DFT results

crystal  system  method  remark  result
reaction Ru(hfac)2(CO)2* → Ru(hfac)2(CO)* + CO* on Ru(0001) precovered with 23.9 B per nm²  1.59 nm² cell, hfac: hexafluoroacetylacetonate  RPBE//rev-vdW-DF2  the barrier may be too high, as the path starts above the reactants' lowest state; the search may have missed a lower arrangement of the layer  apparent activation barrier, referenced to the gas-phase reactant 2.58 eV; ΔE_a,app (covered − clean), with gas-phase reference states 2.03 eV
the reaction HCOOH* → HCO* + OH* on Rh(211) precovered with 1.7 (MeCp) per nm²  1.78 nm² cell  rev-vdW-DF2  this method missed its lab check on clean surfaces' barriers; the layer has a lower arrangement that the search missed; any barrier to entering the layer is left out  apparent activation barrier, referenced to the gas-phase reactant -0.48 eV
the reaction CH3CH2I* → CH2CH2I* + H* on Mo(110) precovered with 5.3 I per nm²  1.12 nm² cell  rev-vdW-DF2  this method missed its lab check on clean surfaces' barriers; the barrier may be too high, as the path starts above the reactants' lowest state; any barrier to entering the layer is left out; the saddle is mainly another motion than the bond's breaking; further bonds break past the saddle  apparent activation barrier, referenced to the gas-phase reactant -0.22 eV
surface reaction Ir(CH2CHCH2)3_ads → Ir(CH2CHCH2)2(CH2CCH2)_ads + H_ads on Ir(111) with 5.0 × 10¹⁴ cm⁻² of preadsorbed CH3C  slab area 1.61 × 10⁻¹⁴ cm² per cell  rev-vdW-DF2  this method missed its lab check on clean surfaces' barriers; the barrier may be too low, as DFT didn't follow the whole path; any barrier to entering the layer is left out  apparent activation barrier, referenced to the gas-phase reactant -0.23 eV